Simulation summary

YCu2Sn2 (P4/nmm) (-1% biaxial strain in the (001) plane) was studied in HSE12s, where its calculated E_g equals 0.00 eV.
BiCuFe (P4/nmm, no. 129) (+1.6% uniaxial strain along [001], other dimensions held) was studied in vdW-DF-C09, where its calculated E_g equals 0.00 eV.
MgC2 (P42/mnm) (+1.6% biaxial strain in the (001) plane) was studied in hybrid DFT (HSE06), where its calculated E_g equals 3.82 eV.
Within DFT (PBEsol), S2Se2V5 (C2/m, no. 12) is found to have a calculated E_g of 0.00 eV.